## orthorhombic Cd2GeSe4 (Pmn21)
HSEsol results
calculated band gap: 2.19 eV

## monoclinic Sc2CoSi2 (C2/m)
DFT-PBE results
calculated band gap: 0.00 eV

## RbPbF3 (I4/mcm)
HSEsol results
calculated band gap: 4.06 eV

## tetragonal RbCaAs (P4/nmm)
DFT-r2SCAN results
calculated band gap: 1.85 eV

## rhombohedral ordered Cs1.5K0.5O (R-3m)
DFT-HSE06 results
calculated band gap: 1.66 eV

## hexagonal K2SO4 (potassium sulphate) (P63mc)
DD-r²SCANH results
calculated band gap: 9.47 eV

## hexagonal Cs2CaScBr6 (P-6m2)
r²SCAN+rVV10 results
calculated band gap: 0.46 eV

## orthorhombic LiAlS2 (lithium aluminum disulfide) (Pna21)
HSE06 with spin-orbit coupling results
calculated band gap: 5.32 eV

## α-Al2O3 (R-3c)
DD-r²SCANH results
calculated band gap: 10.49 eV
experiment: band gap = 8.8 eV (α, 300 K)

## SbAs3Se6 (Pm)
DFT-HSE06 results
calculated band gap: 0.56 eV

## cubic VTeI (F-43m)
DFT-HSE06 results
calculated band gap: 0.95 eV

## tetragonal Zn3As2 (zinc arsenide) (P42/nmc)
DFT-HSE06 results
calculated band gap: 0.70 eV
experiment: Zn3As2 (α): band gap = 0.93 eV (298 K)